Calculated properties

Q: What does r2SCAN+U give for CrO in P4/mbm?
A: The formation energy from the elements is -1.82 eV/atom.

Q: What does DFT (r2SCAN) give for TlSe-type InGaSe$_2$?
A: The formation energy from the elements is -0.59 eV/atom.